Calculated properties

Compound & Space group & System & Functional & Remark & Result \\
\hline
bare hex-La$_{2}$O$_{3}$(0001) & - & ordered monolayer of the thiol C12H26S (R-SH → RS* + H*, R = dodecyl, H* on a surface anion), 3.74 molecules per nm², 2 per cell & rev-vdW-DF2 & this kind of calculation missed its lab check; includes a rearrangement of the surface & adlayer thickness from the outermost atom of the uncoated surface to that of the adsorbates, disregarding hydrogen 12.4 Å \\
Ga$_{2}$O$_{3}$ in the amorphous phase & - & O atom (bonded to 3 Ga; 3.93 Å from the defect) at an O vacancy (charge 0; the missing O was bonded to 2 Ga; nearest metals Ga at 1.4 Å, Ga at 1.6 Å, Ga at 2.7 Å, Ga at 3.6 Å and Ga at 3.6 Å) & HSE06 on r2SCAN geometries & such values missed their lab check; a learned potential made the glass & ¹⁷O quadrupole coupling C_Q (eQV_zz/h) 5.42 MHz \\
hexagonal Ti & No. 194 & freestanding (0001) thin film (t = 0.7 nm), 3 atomic layers & RPBE on rescaled r2SCAN geometries & functionals differ widely on its moments & maximum atomic magnetic moment 0.66 μ_B; lowest signed atom-resolved magnetic moment (positive along the largest moment) -0.13 μ_B; sum of local magnetic moments per 3-atom cell 1.19 μ_B \\
a free-standing (100) film of 6 cation layers cut from polar orthorhombic (Pca21) ZrO2 & - & polar axis c, 1×2 cell, bare, doped with 2 Lu for Zr and 1 O vacancy per 51 Å² cell, dopants in the outermost cation layer & r2SCAN+rVV10 & this method missed its lab check; the doped film is only metastable; the doped film is only metastable with the dopants in the middle; includes a rearrangement of a face with the dopants in the middle & E$_{seg}$ of Lu from mid-film, negative = favorable -0.278 eV per Lu \\
formation of AlI$_{2}$* and I* from AlI$_{3}$* on the Al/Ir-terminated IrAl(110) slab with Cl preadsorbed at an areal density of 7.8 nm⁻² & - & 1.02 nm² cell & optB88-vdW//rev-vdW-DF2 & the same calculation in rev-vdW-DF2 missed its lab check on clean surfaces' barriers; the layer rearranges into a higher form than its reference, and a lower one may exist; the barrier may be too high, as the path starts above the reactants' lowest state; the saddle is mainly another motion than the bond's breaking & E$_{a}$ from the adsorbed reactant 0.63 eV \\
H at an interstitial site in amorphous In-Sn oxide (In:Sn = 5:1 at. ratio) & - & 155-atom sample no. 6 & hybrid DFT (HSE06) & a learned potential made the glass; not checked against measurements; the RPA puts such levels lower in energy & (+1/-1) transition level below the conduction band minimum (most stable site for each charge state, hydride only for charge -1) -1.56 eV; (+1/-1) charge transition level below the conduction band minimum, between the most stable site of each charge state -1.35 eV \\
individual gold atom adsorbed on the (0001) surface of ruthenium under an equibiaxial compressive strain of 3% & - & - & DFT (PBEsol) & not checked against measurements & adatom migration barrier for hopping in the most favorable direction 0.101 eV \\
amorphous indium gallium zinc oxide with an atomic ratio of In:Ga:Zn = 1:4:1 & - & Zn atom (with a share of the trapped electrons; neighbours O at 1.98, 2.00 and 2.12 Å; nearest metal Ga at 2.47 Å; 1.71 Å from the defect) at an O vacancy (charge 0; the missing O was bonded to 1 In, 2 Ga and 1 Zn; nearest metals Ga at 1.5 Å, Zn at 1.7 Å, Ga at 2.3 Å, In at 2.3 Å and Ga at 3.5 Å) & DFT (r2SCAN) & a learned potential made the glass & defect-induced increase in the s-electron population of the atom's sphere 0.06 \\
Mo & Im-3m & ordered alloy with Ru on 1 of 16 Mo sites, neutral Mo15Ru cell of symmetry Pm-3m, in tension along [100], other stresses relaxed & RPBE & - & true stress at 12.5% elongation 23.6 GPa; true stress at 13.8% elongation 22.8 GPa; true stress at 15% elongation 21.2 GPa \\
rhombohedral Bi2Se3 & R-3m & interstitial F & r2SCAN+rVV10 & - & r$_{min}$(F–Bi), charge state q = +1 2.26 Å \\
zircon-type ZrSiO$_{4}$ & - & P$_{Si}$-Y$_{Zr}$ complex, charge 0 & DFT (r2SCAN) & - & O Bader charge averaged over 2 atoms located 1.3 Å from the center of the defect -1.51 e; O Bader charge averaged over 2 atoms located 2.4 Å from the center of the defect -1.51 e; O Bader charge averaged over 2 atoms located 2.8 Å from the center of the defect -1.49 e; O Bader charge averaged over 2 atoms located 2.9 Å from the center of the defect -1.50 e; O Bader charge averaged over 2 atoms located 3.7 Å from the center of the defect -1.50 e; atoms-in-molecules (AIM) charge of one silicon atom 4.5 Å from the defect's center 3.19 e \\
hexagonal Ti$_{2}$AlN (titanium aluminum nitride) & No. 194 & La$_{Al}$ center & PBEsol on r2SCAN geometries & not checked against measurements & solution energy of La relative to bulk La and bulk Al 2.74 eV \\
the aqueous conversion of [Ce(CH3O3S)(H2O)8]²⁺ (tricapped trigonal prismatic, doublet, ligand bound by 1 sulfuryl O) to [Ce(CH3O3S)(H2O)7]²⁺ (dodecahedral, doublet, ligand bound by 1 sulfuryl O) & - & balanced by liquid water; ligand, in any protonation state: methanesulfonate & ωB97M-V/SMD//B3LYP-D4 with 12 explicit outer waters and a learned potential's vibrations & not checked against measurements; unsure by about 10 kJ/mol & standard free energy change ΔG° at 25 °C 9.0 kJ mol⁻¹ \\
rock-salt MgO & - & C$_{O}$ center, net spin 2 μB at charge +2 and 3 μB at charge +1 & DD-r2SCAN & one charge is never the lowest (negative U); the carrier changes its orbital on the way; one vibration describes it poorly; from an extrapolated curve; such barriers missed their lab check, and real ones can be far lower & Marcus electron-capture barrier, q = +2 0.38 eV; classical activation energy for hole capture at charge +1, from the CC diagram 0.16 eV; Marcus barrier for hole capture in charge state +1 0.21 eV \\
4H-SiC & No. 186 & F$_{C}$-Ti$_{Si}$ complex, 4H polytype, charge -1, on the C site with 4 Si at 1.89 Å and the Si site with 4 C at 1.89 to 1.90 Å, atom: F with 1 Si at 1.60 Å and 1 Ti at 2.04 Å, part of the defect & r2SCAN ΔSCF & such values missed their lab check, which had only other elements & F 1s core-level binding energy shift relative to substitutional F on the C site in charge state +1 -1.54 eV; F 1s BE shift due to initial-state effects, relative to the F-on-C defect at q = +1 -1.75 eV; F 1s XPS shift due to final-state effects (referenced to fluorine substituting for carbon in the +1 charge state) 0.21 eV \\
W(110)-(2×1) with 0.5 ML of O in threefold hollow sites & - & surface W atom (bonded to H, O and 10 W; 1.2 Å below the adsorbate-free surface's top heavy atom) beside the adsorbed product of the step H2S → SH* + H* (H2S dissociates at a bond to H), coverage 0.88 per nm² & r2SCAN+rVV10 & the product may have lower forms & W–H bond length 1.86 Å; W–O bond length 2.06 Å; shortest W–W bond length 2.65 Å; max. W-W bond distance 3.22 Å \\
Si–C cleavage reaction of Si(OH)F$_{2}$-CH$_{2}$SiH$_{3}$ (a cluster modeling SiC or SiCO) with H$_{3}$PO$_{4}$ in water & - & 3 further explicit waters, etchant at 1 mol/L, associative path & ωB97M-V/SMD//B3LYP-D4 & this method missed its lab check; the change with temperature is unreliable & Gibbs free energy of activation ΔG‡ at 80 °C for the greatest climb from the reactants or any previously reached minimum 176.5 kJ mol⁻¹; log10 k (Eyring, per bond, k in s⁻¹, 80 °C, 1 M etchant) -13.2; Gibbs free energy of activation ΔG‡ at 160 °C for the greatest climb from the reactants or any previously reached minimum 194.5 kJ mol⁻¹; log10 k (Eyring, per bond, k in s⁻¹, 160 °C, 1 M etchant) -10.5 \\
AlN(10-10) with coadsorbed NH$_{2}$ (one on each surface Al) and H (one on each surface N) & - & etch step *Al + *NH2 + HCl(g) + H2O(g) → *Al-Cl + H2O(g) + NH3(g) (HCl turning NH2 into NH3, with H2O as the proton's relay), 0.93 nm² cell & RPBE//r2SCAN+rVV10 & not checked against measurements; a higher saddle may lie on the way; the saddle covers only a later part of the step; the saddle covers only part of the step & backward barrier from the surface-bound products 1.00 eV \\
α-Al$_{2}$O$_{3}$ & No. 167 & Ge$_{Al}$-Si$_{Al}$ complex, charge -2, C3 symmetry & DFT (r2SCAN) & - & mean Si–O distance (defect Si to 3 O neighbours) 1.631 Å; total spin magnetic moment 0 μ_B \\
wurtzite BeO & - & B$_{Be}$ center, net spin 0 μB at charge -1 and 1 μB at charge -2 & DD-r2SCAN & it has rearranged away from the named sites; one charge is never the lowest (negative U) & ε(−2/−1) − E$_{v}$ 9.93 eV; E$_{c}$ − ε(−2/−1) 1.78 eV \\
low quartz (SiO$_{2}$) & - & F$_{O}$-H$_{i}$ complex, net spin 0 μB at charge +2 and 1 μB at charge +1, in a metastable form at charge +1 & DD-r2SCAN & one charge is never the lowest (negative U); the pair isn't bound at some charges; from an extrapolated curve; such values missed their lab check & Franck–Condon relaxation energy in charge state +1 after a vertical transition from charge state +2 2.36 eV \\
rhombohedral CaSi$_{2}$ (calcium silicide) & No. 166 & O$_{i}$-v$_{Si}$ complex, vacancy on the 6c Si site whose nearest neighbor is Si at 2.38 Å & PBEsol + defect scattering theory & not checked against measurements & Tr(Δρ$_{0}$)/(3c) (c → 0) 76.2 μΩ cm per at.% \\
Si–H bond-breaking reaction of silicon with HF in aqueous media (cluster model: Si(SiH$_{3}$)$_{3}$–H) & - & 6 further explicit waters, etchant at 1 mol/L, associative path & LC-ωPBE-D3(BJ)/SMD//B3LYP-D4 & this method missed its lab check & ΔG of the reactant complex vs. separated reactants (25 °C) 25.0 kJ mol⁻¹; ΔG(INT) vs. separated reactants (adduct, 25 °C) 93.2 kJ mol⁻¹; G(TS2) − G(separated reactants) for the Si–H bond-breaking and H-transfer step at 25 °C 100.2 kJ mol⁻¹; ΔG of the product complex vs. separated reactants (25 °C) -11.9 kJ mol⁻¹ \\
free-standing HfO$_{2}$ slab (parent phase: tetragonal P42/nmc, orientation: (101), cation layers: 6) & - & indexed on a 3.6 × 3.6 × 5.2 Å cell, with 2 H2O taken up on each face, doped with 1 Ti for Hf per 45 Å² cell, dopants in the middle layers & PBEsol on r2SCAN+rVV10 geometries & not checked against measurements & solution energy relative to rutile TiO$_{2}$ and monoclinic HfO$_{2}$ 0.112 eV per Ti \\
La-doped polar orthorhombic (Pca2_1) Hf$_{0.5}$Zr$_{0.5}$O$_{2}$ with La on 6.25% of cation sites, compensating vacancies on 1.56% and uncompensated vacancies on 3.12% of the O sites & - & stress-free, one quasi-random Hf15Zr15La2O61 cell, uniform polarization reversal with oxygen crossing the cation planes, through Pbcm & HSE06 on r2SCAN+rVV10 geometries & not checked against measurements & polarisation switching barrier 149.0 meV per formula unit \\
Be/Hf co-substituted AlN in the layered hexagonal phase, kept flat, with cation-site fractions of 8.33% and 8.33%, respectively & - & stress-free, one quasi-random Al40Be4Hf4N48 cell & HSE06 on r2SCAN+rVV10 geometries & this method missed its lab check & theoretical VBM–CBM gap (counting any defect levels) 3.43 eV \\
Ta2C & P-3m1 & Pd migration by the vacancy mechanism, on Ta's site, paired with a vacancy of Ta & DFT (r2SCAN) & not checked against measurements & vacancy–solute binding energy, positive for attraction 0.86 eV \\
otherwise H-terminated Si(001)-(2×1) & - & reaction F* + H* → HF(g) (recombinative desorption) at facing atoms of two dimer rows (Si-F and Ge-H), 2.36 nm² cell & r2SCAN+rVV10 & its k-points omit Γ, so the gap may be too wide & highest occupied level of the slab relative to the vacuum level before the reaction -5.47 eV; E$_{LUMO}$ − E$_{vac}$ of the slab before reaction -3.51 eV \\
an α-In2Se3-type monolayer of AlInS3 (S-Al-S-In-S from the bottom) & - & the polar form is the one with its fourfold metal below, in the reversed form with its fourfold metal above, on the polar form's lattice & DFT (r2SCAN) & not checked against measurements & theoretical VBM–CBM gap 2.06 eV \\
GeSe$_{2}$ glass & - & reaction Ge-Se + HBr → Ge-Br + H-Se of one molecule with one Ge-Se bond, at one 2.5 Å bond picked for a low transition state, with the attacked Ge bonded to 3 Se, and the leaving Se to 2 Ge at an angle of 93° to the bond & rev-vdW-DF2 on r2SCAN+rVV10 geometries & the same calculation in r2SCAN+rVV10 missed its lab check on reaction energies; a learned potential made the glass & reaction energy ΔE referenced to the isolated molecule and the bare glass, negative if favorable -0.26 eV \\
amorphous indium gallium zinc oxide with an atomic ratio of In:Ga:Zn = 3:2:1 & - & H atom (of a hydroxyl; nearest O at 0.969 and 2.05 Å; its O has Zn at 2.03 Å (which has 4 O), In at 2.23 Å (5 O), In at 2.24 Å (6 O)) at interstitial H (charge +1; as a hydroxyl; nearest metals Zn at 2.3 Å, In at 2.4 Å, In at 2.6 Å, In at 2.7 Å and In at 3.5 Å) & LAK on r2SCAN geometries & such values missed their lab check, which had only other elements; a learned potential made the glass & nuclear quadrupole coupling constant C_Q of ²H 0.284 MHz; EFG asymmetry parameter η 0.02 \\
1T-PtSe$_{2}$ (monolayer, free-standing), defect: Y adatom & - & - & hybrid DFT (HSE06) & the same atoms are lower as another defect; such sites, shapes and spins missed their lab check & Y atom height h relative to the outer atomic plane of the sheet at charge +1 0.83 Å; Bader net charge on yttrium in charge state +1 1.86 e; net spin polarization N_↑ − N_↓ in the 0 charge state 1 μ_B; separation between the Y atom and its closest neighbour, Se, for q = 0 2.59 Å; Bader net charge on yttrium in charge state 0 1.86 e; net spin polarization N_↑ − N_↓ in the -1 charge state 0.0 μ_B \\